First-principles data

crystal; symmetry; case; theory; volume [Å³/atom]
zinc-blende SiGe; F-43m; -; DFT (PBEsol); 21
Ag5CdSn2; Pmm2; +2% uniaxial strain along [100]; vdW-DF-cx; 19
SrCaPb2O6; No. 123; -; DFT (PBE); 16
Mo2CrN3; No. 187; -; DFT (PBEsol); 9